compound & system & theory & remark & ΔRA relative to the clean boundary [fΩ m²] & specific resistance [fΩ m²] & mean reflection coefficient for electrons [%] & Landauer G/A [×10¹⁵ S/m²] \\
\hline
(101)-twinned MnP-type NiSi with Si replaced by Al at the twin boundary & number of solute atoms per unit GB area = 0.99 nm⁻² & PBEsol + Landauer transport & the same calculation in r2SCAN missed its lab check on pure metals' clean boundaries; a lower structure may exist; may not be converged & 0.19 & 1.80 & 53.2 & 0.2958 \\
H at the coherent Σ3 (112)[1-10] twin STGB of W (bcc) & interstitial segregant, 1.36 atoms/nm² of boundary & r2SCAN + Landauer transport & this method missed its lab check on pure metals' clean boundaries; may not be converged & -0.011 & 0.984 & 45.2 & 0.4591 \\